Simulation summary

r2SCAN+rVV10 predicts that the (100) 180° domain wall in orthorhombic Pca21 Zr₀.₇₅Hf₀.₂₅O₂ (with the tetragonal pattern kept and the polar layers in register, cations ordered with one Hf in each 12-atom cell) (remark: not checked against measurements) has a polarization step across the wall, oxygen staying in its cation tetrahedron of 107.8 μC/cm² and a dilation across the domain wall of 2 pm.